{"formula": "NiAs-type SnAu", "case": "ε_[0001] = -1%, uniaxial", "xc": "DFT-PBEsol", "density of states within about 0.2 eV of the Fermi level [states/eV per atom]": 0.327, "mean Fermi velocity [10⁵ m/s]": 11.53, "energy relative to the unstrained cell [meV/atom]": 1.024, "uniaxial stress, positive in tension [GPa]": -1.517}
{"formula": "Heusler Co2MnSb", "sg": "Fm-3m", "case": "at 3 GPa", "xc": "SCAN+rVV10", "net magnetic moment [μB per atom]": 1.50}
{"formula": "SnSi5", "sg": "I-4m2, No. 119", "xc": "DFT-PBEsol", "elastic constant C33 [GPa]": 133.3, "elastic constant C44 [GPa]": 60.82, "Poisson's ratio (Hill average)": 0.240, "Vickers hardness (empirical estimate) [GPa]": 7.728, "longitudinal speed of sound in a polycrystal [km/s]": 6.801, "transverse speed of sound in a polycrystal [km/s]": 3.975}
{"formula": "Zn2HgMgS4", "sg": "R3m, No. 160", "xc": "DD-RSH-CAM+SOC", "computed band gap [eV]": 2.45}
{"formula": "Hg2Cd3S4Te", "sg": "Imm2, No. 44", "xc": "Stillinger-Weber (force field)", "bulk modulus [GPa]": 59}
{"formula": "SnZrO4", "sg": "I-4m2, No. 119", "xc": "DFT-r2SCAN", "lattice constant a [Å]": 3.974, "lattice constant c [Å]": 10.73, "density [g/cm³]": 5.369, "mean distance to the nearest neighbour [Å]": 2.060, "shortest distance from Sn to another atom [Å]": 2.051}
{"formula": "Bi2SnIn2", "sg": "C2/m, No. 12", "case": "under biaxial strain of +1% in the (100) plane", "xc": "DFT-r2SCAN", "mean in-plane stress, positive in tension [GPa]": 0.478}
{"formula": "CoPt3", "sg": "Pm-3m", "case": "+3.6% shear strain between [110] and [001]", "xc": "DFT (LDA)", "computed band gap [eV]": 0.00}